Calculated properties

When a (110) slab of Cs₂LiFeCl₆ (space group Fm-3m) (7.1 Å film) is calculated with HSE06 (remark: not the ground state), the surface formation energy is 0.13 J/m².
When the (101) surface of Hf2PdH2 (space group I4/mmm) (9.2 Å film) is calculated with r2SCAN+SOC (remark: doubtful: it includes the strain energy of another functional's geometry), the surface formation energy is 1.99 J/m².
We ran r2SCAN+SOC on a (11-20) slab of KScSe₂ (space group R3m) (13.8 Å film) (remark: doubtful: it includes the strain energy of another functional's geometry) and found that its surface formation energy is 0.53 J/m².
We ran r2SCAN on the (110) surface of Ti3MoCu2 (space group P4/mmm) (4.4 Å film) and found that its surface formation energy is 2.03 J/m².
When a (110) slab of Mn₅Fe₂Ni₃ (space group P4/mmm) (8.0 Å film) is calculated with SevenNet-l3i5 (machine-learned potential), the surface formation energy is 1.42 J/m².
We ran PBEsol on a (010) slab of CdZn₄Se₂Te₃ (space group Cm) (4.2 Å film) and found that its surface formation energy is 0.28 J/m².
When a (11-20) slab of InCrO₂ (space group R-3m) (6.0 Å film) is calculated with r2SCAN, the surface formation energy is 1.64 J/m².
We ran HSE06 on a (11-20) slab of SrAu₆Ge (space group R-3m) (17.1 Å film) (remark: doubtful: it includes the strain energy of another functional's geometry) and found that its surface formation energy is 0.73 J/m².
We ran HSE12s on a (100) slab of ScRuNiSi₂ (space group I-4m2) (7.7 Å film) (remark: doubtful: it includes the strain energy of another functional's geometry) and found that its surface formation energy is 2.29 J/m².
When a (100) slab of K₄H₃F (space group I4/mmm) (13.7 Å film) is calculated with rMS-RPBEl (remark: doubtful: it includes the strain energy of another functional's geometry), the surface formation energy is 0.07 J/m².
We ran SevenNet-l3i5 (machine-learned potential) on a (100) slab of ScNb₂Si₂ (space group P4/mbm) (17.1 Å film) and found that its surface formation energy is 1.98 J/m².
When the (100) surface of SrRhPdP2 (space group I-4m2) (8.3 Å film) is calculated with r2SCAN+rVV10, the surface formation energy is 1.11 J/m².
When a (010) slab of LaCoN₃ (space group C2/m) (6.0 Å film) is calculated with r2SCAN, the surface formation energy is 0.88 J/m².
When a (100) slab of SrYAgSe₃ (space group P2₁/m) (8.0 Å film) is calculated with SevenNet-l3i5 (machine-learned potential), the surface formation energy is 0.65 J/m².
We ran r2SCAN+SOC on a (111) slab of Sc₂Ir₆B (space group Fm-3m) (18.4 Å film) and found that its surface formation energy is 2.56 J/m².
When a (110) slab of Ag₄SbSe₄ (space group C2/m) (7.4 Å film) is calculated with HSE06 (remark: doubtful: it includes the strain energy of another functional's geometry), the surface formation energy is 0.22 J/m².
We ran SG4 on a (100) slab of Ba₂TaAs₃ (space group Cmcm) (6.4 Å film) (remark: doubtful: it includes the strain energy of another functional's geometry) and found that its surface formation energy is 0.59 J/m².
When a (110) slab of TiTaMo₂ (space group P4mm) (6.7 Å film) is calculated with r2SCAN+SOC (remark: doubtful: it includes the strain energy of another functional's geometry), the surface formation energy is 2.69 J/m².
When a (110) slab of Sc₅Co₄Sn (space group P4/mmm) (8.7 Å film) is calculated with HSE12s (remark: doubtful: it includes the strain energy of another functional's geometry), the surface formation energy is 1.49 J/m².
We ran LDA on a (010) slab of Pb₆Se₅Te (space group C2/m) (13.1 Å film) (remark: doubtful: it includes the strain energy of another functional's geometry) and found that its surface formation energy is 0.52 J/m².
We ran LDA on a (101) slab of SrNi₂Ga₂ (space group I4/mmm) (11.5 Å film) (remark: doubtful: it includes the strain energy of another functional's geometry) and found that its surface formation energy is 1.13 J/m².
We ran PBEsol on a (001) slab of Ta₂NiSi₂ (space group C2/m) (8.0 Å film) and found that its surface formation energy is 2.70 J/m².
When the (001) surface of MnIr4 (space group I4/m) (3.8 Å film) is calculated with HSE06 (remark: not the ground state; doubtful: it includes the strain energy of another functional's geometry), the surface formation energy is 2.74 J/m².
We ran r2SCAN on a (11-20) slab of RbNaTlBi (space group R3m) (10.6 Å film) and found that its surface formation energy is 0.28 J/m².
We ran r2SCAN on a (11-20) slab of V₄AuAsN₂ (space group P-6m2) (6.0 Å film) and found that its surface formation energy is 1.81 J/m².
We ran PET-OMAD-S (machine-learned potential) on a (100) slab of YCuS₂ (space group Pnma) (6.6 Å film) and found that its surface formation energy is 0.55 J/m².
We ran r2SCAN+SOC on a (100) slab of Ag₈Ge (space group I4/mmm) (4.3 Å film) (remark: doubtful: it includes the strain energy of another functional's geometry) and found that its surface formation energy is 1.07 J/m².
When a (101) slab of CoNi₄Si₁₀ (space group I4/m) (9.1 Å film) is calculated with r2SCAN, the surface formation energy is 1.68 J/m².
When a (100) slab of BaMgAsF (space group P4/nmm) (8.7 Å film) is calculated with PBEsol, the surface formation energy is 0.78 J/m².
We ran SevenNet-0 (machine-learned potential) on a (100) slab of Bi₂CuO₄ (space group I4/mmm) (7.8 Å film) and found that its surface formation energy is 0.52 J/m².
When the (001) surface of YZr2Ga (space group Cmcm) (8.3 Å film) is calculated with PBEsol, the surface formation energy is 1.50 J/m².
When a (100) slab of Cu₂O (space group Cmcm) (3.7 Å film) is calculated with PBEsol, the surface formation energy is 0.61 J/m².